Sc2HfB4N in R-3m, (01-18) surface; r2SCAN; work function: 3.6 eV
Ag2PdO3(11-20) surface in No. 161; r2SCAN; work function: 5.6 eV
Pd7Au2O10(11-3) surface in No. 2; r2SCAN; work function: 6.0 eV
Cu3GeS4(100) surface in No. 215; r²SCAN+rVV10; work function: 5.7 eV
SrCaF(102) surface in No. 129; r2SCAN; work function: 2.7 eV
Y2Au6Cd(310) surface in No. 71; r2SCAN; work function: 3.9 eV
YZn2Ga(110) surface in No. 63; r2SCAN; work function: 3.4 eV
ThSn2N in Cmcm, (010) surface; r²SCAN+rVV10; work function: 4.5 eV
NdAg2Ge2(112) surface in No. 139; r2SCAN; work function: 4.2 eV
BaPt2Cu in R-3m, (10-17) surface; r2SCAN; work function: 2.4 eV
3R-Nb2CS2(0001) surface; r2SCAN; work function: 5.8 eV
V4N5(10-12) surface in No. 194; PBEsol; work function: 5.3 eV